DFT results

crystal	symmetry	system	functional	remark	result
hafnium zirconate	Cmmm, #65	titanium interstitial ($\mathrm{Ti_{i}}$)	HSE06 hybrid DFT	a lower state may be missing; less sure for a partly filled d or f shell; a charge may not be stable; the host's gap may be too narrow; this method missed its lab check	charge-state transition level (0/+) referenced to the VBM 4.94 eV; charge-state transition level (0/+) under the CBM 0.37 eV; charge-state transition level (-/0) referenced to the VBM 5.01 eV; charge-state transition level (-/0) under the CBM 0.31 eV
β-trisilicon tetranitride	P6$_3$/m, #176	sulfur substituting for nitrogen (SN), charge -2, spin 1/2, on the N site with 3 Si at a mean 1.74 Å, about C1 symmetry, nucleus: Si with 3 N at 1.77 to 1.85 Å and 1 Si at 2.44 Å, 3.03 Å from the atom with the most spin	HSE06 hybrid DFT	this charge is never the stable one; the isotropic part lacks core polarization	²⁹Si A-tensor principal component of least magnitude -6.92 MHz; ²⁹Si A-tensor principal component of second-largest magnitude -16.0 MHz; largest-magnitude principal value of the ²⁹Si hyperfine tensor -44.2 MHz
Mo(110) (clean)	-	band of the in-plane vibration of H bonded to three Mo (mixed with the up-and-down vibration of H bonded to three Mo; 4 modes per cell) at the reacting site after the step H2 → H* + H* (H2 dissociates at a bond to H), simulation cell of 1.1 nm²	DFT (PBEsol)	not checked against measurements; the product may have lower forms	absolute IR intensity A per cell (E-field perpendicular to the surface) 0.7 km/mol
Ir (fcc) sigma-9 (221)[1$\bar{1}$0] symmetric tilt boundary containing S	-	area per solute atom of 0.89 nm²	r2SCAN meta-GGA	this method missed its lab check	segregation energy at the preferred site with respect to the substitutional position in bulk Ir (negative = exothermic) -1.55 eV
4H-carborundum	-	copper substituting for silicon (CuSi), 4H polytype, charge -1, spin 1, on the hexagonal site of Si, about C3v symmetry, nucleus: Si with 4 C at 1.84 to 1.90 Å, 3.14 Å from the atom with the most spin, mean of 3 alike	DD-PBE0 on HSE06 geometries	not fully relaxed; the isotropic part lacks core polarization	²⁹Si a$_{iso}$ 8.32 MHz; ²⁹Si anisotropic hyperfine parameter b (with A∥ = a + 2b) 0.20 MHz
bare CoSi2(111), ending in a Si-Co-Si trilayer	-	N atom (bonded to 2 C and Zr, and to Si of the surface; one of 3 alike) of intact adsorbed Zr(NMe2)4, coverage 0.91 per nm²	r2SCAN ΔSCF on r2SCAN+rVV10 geometries	not checked against measurements	N 1s core-level shift with respect to N bound to 2 C and Zr in gaseous TDMAZ after adding the adsorbate-free surface's work function 1.31 eV; initial-state part of the N 1s shift (relative to N bonded to 2 C and Zr in gaseous Zr(NMe2)4, after adding the adsorbate-free surface's work function) 3.38 eV; final-state (screening) part of the N 1s shift (relative to N bonded to 2 C and Zr in gaseous Zr(NMe2)4, after adding the adsorbate-free surface's work function) -2.07 eV
NH$_2$O⁻-induced Ge–Ge cleavage of Ge(GeH$_3$)(OH)$_2$-GeH$_3$ in water (cluster model for Ge)	-	3 additional explicit H₂O, etchant at 1 mol L⁻¹, associative reaction path	ωB97M-V/C-PCM//B3LYP-D4	this method missed its lab check; no saddle was found, so a constrained structure stands in for it	Gibbs free energy change at 25 °C from the separated reactants to transition state 1 (Ge-O bond-forming step) 18.9 kJ mol⁻¹
D022 vanadium trialuminide	-	D0_22 phase, single-crystalline, specularity parameter p = 0, average over crystal orientations	RPBE + a Boltzmann size-effect model	not checked against measurements; its bulk resistivity comes from a calculation that missed its lab check	electrical resistivity at T = 295 K for a square cross-section interconnect line with 5 nm width 213 micro-ohm cm; electrical resistivity at T = 295 K for a square cross-section interconnect line with 10 nm width 130 micro-ohm cm; electrical resistivity at T = 295 K for a square cross-section interconnect line with 20 nm width 85.5 micro-ohm cm; electrical resistivity at T = 295 K for a square cross-section interconnect line with 50 nm width 56.9 micro-ohm cm
parallel bilayer of SnSe2 on HfSe2 with its upper layer shifted 5/12 of the cell's long diagonal from AbC CaB stacking	-	sites lettered from the bottom, anions in capitals, strained to a common lattice, AbC AbC is at 1/3	r2SCAN+rVV10	not checked against measurements	ΔE relative to AbC AbC stacking 10.46 meV per unit cell; spacing of the atomic planes bounding the van der Waals gap 3.204 Å; potential step (top vacuum minus bottom vacuum) -19.4 mV
gas-phase dissociative ionization e⁻ + Nb(NtBu)(NEt2)2 → Nb(NtBu)(NEt2)⁺ (rearranged) + NEt2 + 2 e⁻	-	-	B2GP-PLYP-D3(BJ)//ωB97X-D3(BJ)	not checked against measurements	E$_{th}$ (thermochemical, 0 K) 9.17 eV
freestanding HfO$_2$ membrane with (100) faces and 6 cation layers, derived from the polar oIII polymorph (Pca2_1)	-	polar along c, each face carrying 1 HCl per 25 Å² surface cell	PBEsol on r2SCAN+rVV10 geometries	not checked against measurements	γ$_{surf}$ (mean of both faces, relative to the crystal and free HCl at 0 K) 0.60 J m⁻²; energy with respect to the bulk monoclinic (P21/c) phase and isolated HCl at 0 K 218.4 meV per cation; bulk energy of the parent phase with respect to monoclinic P21/c bulk 60.0 meV per cation; reaction energy per HCl taken up by the bare film (negative if exothermic) -1.625 eV
gas-phase reaction Mg(OiPr)2 → Mg(OH)(OiPr) + propene	-	-	CCSD(T)//PBE0-D3(BJ)	not checked against measurements	ΔH^‡(298 K), single step 263.6 kJ mol⁻¹
Rh–W pair (neutral atoms, isolated)	-	lowest state found, head-on (180° c.m. scattering), c.m. energies	scalar-relativistic PBE0	not checked against measurements	distance of closest approach r$_0$ at E = 300 eV 0.946 Å; distance of closest approach r$_0$ at E = 1000 eV 0.721 Å; distance of closest approach r$_0$ at E = 3000 eV 0.531 Å
reaction MoCl$_5$* + SiH$_3$* → MoCl$_4$* + SiH$_3$Cl* on the Si-terminated tetragonal MoSi$_2$(112) surface	-	-	harmonic transition-state theory on r2SCAN+rVV10//rev-vdW-DF2	the same calculation in rev-vdW-DF2 missed its lab check on barriers; only an estimate, as no saddle converged; further bonds break past the saddle	common logarithm of the rate constant of the forward reaction in s⁻¹ per site, at 200 °C and unit coverages -6.6; common logarithm of the rate constant of the forward reaction in s⁻¹ per site, at 300 °C and unit coverages -3.2; common logarithm of the rate constant of the forward reaction in s⁻¹ per site, at 400 °C and unit coverages -0.8; log10(k$_{rev}$/s⁻¹) at 300 °C, per site at unit coverages 1.5
bare Ru(0001) slab	-	reaction OctSH → C8H17S* + H* (by S-H scission; OctSH = 1-octanethiol), 1.57 nm² surface unit cell, gas-phase pressure of 10 Pa	transition-state theory on optB88-vdW//r2SCAN+rVV10	r2SCAN+rVV10 missed its lab check on sticking probabilities; an upper limit; no saddle was found	log10 of the reaction probability at 250 °C 0.0
bare Si(111)-(2×2) with adatoms and rest atoms, with adsorbed SiCl$_4$	-	intact molecule, surface coverage 0.65 nm^-2	RPBE-D3//r2SCAN+rVV10	the same calculation in r2SCAN+rVV10 missed its lab check; at best metastable, as a reacted form is lower in r2SCAN+rVV10	E$_{ads}$ (negative for stable adsorption) -0.44 eV